crystal & space group & system & method & remark & result \\
\hline
NbAu & Cmme & - & SevenNet-l3i5 (machine-learned potential) & doubtful: it relaxed to a cell whose proportions differ from the given one's by over 8% & minimum optical phonon frequency ω$_{min}$ at the Γ point (imaginary modes negative) 51.99 cm-1 \\
ordered Ga$_{0.875}$Al$_{0.125}$P$_{0.75}$As$_{0.25}$ & #35 & - & DFT-HSE06 & - & calculated widest band gap in the vicinity of the Fermi level 2.066 eV; calculated HOMO-LUMO energy gap ΔE$_{HL}$ 2.066 eV \\
Ag12CuIn3 & P4/mmm & - & DFT (LDA) & doubtful & near-Fermi-level density of states (DOS, window half-width ≈ 0.4 eV) 0.307 states/eV per atom \\
vanadium silver telluride V$_4$AgTe$_8$ & #119 & neutral vanadium interstitial, 26 atoms per supercell, pure elements as reference & DFT-r2SCAN & - & formation energy -0.23 eV \\
manganese phosphide Mn$_3$P & #82 & (110) slab, t$_{film}$ = 12.4 Å & DFT-PBEsol & doubtful & surface energy per unit area 2.07 J/m2 \\
Ni-Hg compound NiHg$_4$ & #229 & neutral interstitial N atom, periodic cell with 25 atoms & BEEF-vdW & - & near-Fermi-level density of states (DOS, window half-width ≈ 0.4 eV) 0.351 states/eV per atom \\
CrPdP & P-62m & (10-10) surface, 16.4 Å film & HISS & - & near-Fermi-level density of states (DOS, window half-width ≈ 0.2 eV) 0.180 states/eV per atom; spin polarization near E$_F$ 9.18 %; maximum local spin moment 3.722 Bohr magnetons \\
ordered Ta$_{0.75}$Nb$_{0.25}$Ru & #123 & - & DFT-PBEsol & - & near-Fermi-level density of states (DOS, window half-width ≈ 0.4 eV) 0.854 states/eV per atom; Hill shear modulus 84.69 GPa; VRH-averaged elastic modulus E 229.1 GPa; stiffness matrix element C11 418.3 GPa; stiffness matrix element C12 160.1 GPa; stiffness matrix element C13 206.1 GPa \\
FeSi-type PtAl & - & - & DFT-PBEsol & - & near-Fermi-level density of states (DOS, window half-width ≈ 0.4 eV) 0.233 states/eV per atom; Hill shear modulus 80.83 GPa; VRH-averaged elastic modulus E 214.0 GPa; stiffness matrix element C11 318.0 GPa; stiffness matrix element C12 145.0 GPa; stiffness matrix element C44 77.25 GPa \\
Sr3Fe2GaO9 & P-3m1 & - & DFT-HSE06 & - & near-Fermi-level density of states (DOS, window half-width ≈ 0.4 eV) 0.096 states/eV per atom; spin polarization near E$_F$ 95.26 %; maximum local spin moment 3.326 Bohr magnetons \\
TaWN & P4/nmm & (100) surface, 4.6 Å film & r²SCAN+SOC & - & near-Fermi-level density of states (DOS, window half-width ≈ 0.2 eV) 0.657 states/eV per atom \\
copper tin gallium oxide CuSn$_2$GaO$_4$ & #12 & neutral Cu antisite on the Sn site, 32 atoms per supercell, pure elements as reference & DFT-PBEsol & - & formation energy 2.08 eV \\